Formula & Symmetry & Method & Remark & Formation free energy at 200 °C with harmonic phonons, referenced to solid Ti and black phosphorus [eV/atom] & Formation free energy at 300 °C with harmonic phonons, referenced to solid Ti and black phosphorus [eV/atom] & Formation free energy at 400 °C with harmonic phonons, referenced to solid Ti and black phosphorus [eV/atom] \\
\hline
monoclinic Ti7P4 & C2/m, monoclinic & r2SCAN+rVV10//rev-vdW-DF2 & not checked against measurements & -1.228 & -1.222 & -1.215 \\